DFT results

At the LAK with a full core hole on r2SCAN geometries level, an O atom (neighbours Ga at 1.83 Å (which has 4 O), Zn at 2.05 Å (5 O), Zn at 2.20 Å (5 O), In at 2.27 Å (6 O); 3.55 Å from the defect) at an O vacancy (charge +2; the missing O was bonded to 1 In, 2 Ga and 1 Zn; nearest metals In at 2.4 Å, Ga at 2.5 Å, Zn at 2.5 Å, Ga at 2.7 Å and Ga at 3.3 Å) in a-InGaZnO4 (low density, 5.53 g/cc) (1 eV broadening, energy scale calibrated to ZnO's measured peak) (remark: such values missed their lab check; a learned potential made the glass) shows an onset of the O K-edge absorption (where the cross-section reaches 0.25 Mb) of 531.49 eV, a centroid of the O K-edge absorption (over 528 to 548 eV) of 538.62 eV, a peak energy of the O K-edge absorption (1st of 5 peaks) of 533.6 eV, a peak energy of the O K-edge absorption (2nd of 5 peaks) of 536.5 eV, a peak energy of the O K-edge absorption (3rd of 5 peaks) of 538.7 eV and a peak energy of the O K-edge absorption (4th of 5 peaks) of 541.1 eV.